Computed values

Formula & Case & Theory & Remark & Nuclear quadrupole coupling constant C$_Q$ of ⁷³Ge [MHz] & Voronoi spin population of the atom [electrons] \\
\hline
rutile GeO$_2$ & Os-for-Ge substitution ($\mathrm{Os_{Ge}}$), charge +1, spin 3/2, about D2h symmetry, nucleus: Ge with 6 O at 1.87 to 1.95 Å, 3.48 Å from the atom with the most spin, mean of 4 alike & PBEsol on HSE06 geometries & the ground state is unsure; not a gapped ground state in this method & 17.6 & 0.004 \\